The Y–H complex (Y_Zr–H_i) in ordered Hf0.5Zr0.5O2 [Pc, no. 7] (M_tot = 1 μ_B at q = +1, M_tot = 0 μ_B at q = 0, metastable state at q = 0) was studied in DD-r2SCAN (remark: the same atoms are lower as another defect; from an extrapolated curve; such values missed their lab check), where its relaxation energy (charge +1, from the geometry of charge 0) equals 1.13 eV and its Huang Rhys factor (charge +1, from the geometry of charge 0) equals 34. Within HISS, a Ni substitutional on Ti in rutile titanium(IV) oxide [P42/mnm, no. 136] (M_tot = 1 μ_B at q = -1, M_tot = 2 μ_B at q = -2) (remark: depends on the cell's size; such values missed their lab check) is found to have a relaxation energy (charge -1, from the geometry of charge -2) of 1.22 eV, a Huang Rhys factor (charge -1, from the geometry of charge -2) of 25, an effective phonon energy (charge -1, along the -1/-2 configuration coordinate) of 43 meV, a relaxation energy (charge -2, from the geometry of charge -1) of 1.39 eV, a Huang Rhys factor (charge -2, from the geometry of charge -1) of 29 and an effective phonon energy (charge -2, along the -1/-2 configuration coordinate) of 44 meV. Within r2SCAN, the Mg–Si complex (Mg_Si–Si_C) in 4H-carborundum [P63mc, no. 186] (C k site and Si k site, total magnetization 2 μB at defect charge +2 and 1 μB at +1, relaxed to a metastable local minimum at charge +1) (remark: one charge is never the lowest (negative U); it has rearranged away from the named sites; such values missed their lab check) is found to have a relaxation energy (charge +2, from the geometry of charge +1) of 0.35 eV, a Huang Rhys factor (charge +2, from the geometry of charge +1) of 6.4, an effective phonon energy (charge +2, along the +2/+1 configuration coordinate) of 46 meV, a relaxation energy (charge +1, from the geometry of charge +2) of 0.32 eV, a Huang Rhys factor (charge +1, from the geometry of charge +2) of 5.9 and an effective phonon energy (charge +1, along the +2/+1 configuration coordinate) of 45 meV. Within r2SCAN, the Sb–Si complex (Sb_Si–Si_i) in diamond cubic elemental silicon (M_tot = 1 μ_B at q = 0, M_tot = 0 μ_B at q = -1) (remark: it has rearranged away from the named sites; such values missed their lab check) is found to have a relaxation energy (charge 0, from the geometry of charge -1) of 0.03 eV, a Huang Rhys factor (charge 0, from the geometry of charge -1) of 1.9, an effective phonon energy (charge 0, along the 0/-1 configuration coordinate) of 18 meV, a relaxation energy (charge -1, from the geometry of charge 0) of 0.03 eV, a Huang Rhys factor (charge -1, from the geometry of charge 0) of 1.9 and an effective phonon energy (charge -1, along the 0/-1 configuration coordinate) of 18 meV. C on O's site next to a vacancy of O in beta-Ga2O3 [C2/m] (on the O site with 3 Ga neighbours at a mean 1.91 Å and the O site with 4 Ga neighbours at a mean 2.01 Å, net spin 0 μB at charge 0 and 1 μB at charge -1) was studied in DD-r2SCAN (remark: one charge is never the lowest (negative U); from an extrapolated curve; such values missed their lab check), where its relaxation energy (charge -1, from the geometry of charge 0) equals 3.10 eV. Interstitial Cu in alpha-Al2O3 [R-3c] (net spin 1 μB at charge 0 and 0 μB at charge -1, in a metastable form at charge 0) was studied in HSE06 (remark: one charge is never the lowest (negative U); such values missed their lab check), where its relaxation energy (charge 0, from the geometry of charge -1) equals 2.31 eV and its relaxation energy (charge -1, from the geometry of charge 0) equals 1.86 eV. Within r2SCAN, the S–vacancy complex (S_N–V_Ga) in alpha-gallium mononitride (M_tot = 1 μ_B at q = -1, M_tot = 0 μ_B at q = -2) (remark: such values missed their lab check) is found to have a relaxation energy (charge -1, from the geometry of charge -2) of 0.34 eV, a Huang Rhys factor (charge -1, from the geometry of charge -2) of 7.3, an effective phonon energy (charge -1, along the -1/-2 configuration coordinate) of 34 meV, a relaxation energy (charge -2, from the geometry of charge -1) of 0.54 eV, a Huang Rhys factor (charge -2, from the geometry of charge -1) of 12 and an effective phonon energy (charge -2, along the -1/-2 configuration coordinate) of 40 meV. Within HSE06, Hf on In's site next to interstitial O in InGaZnO4 [P2/m] (with its cations ordered, on the In site with 6 O neighbours at a mean 2.19 Å, net spin 0 μB at charge +1 and 1 μB at charge 0, in a metastable form at charge +1) (remark: a lower electronic state was found; one charge is never the lowest (negative U); from an extrapolated curve; such values missed their lab check) is found to have a relaxation energy (charge 0, from the geometry of charge +1) of 3.28 eV and a Huang Rhys factor (charge 0, from the geometry of charge +1) of 93.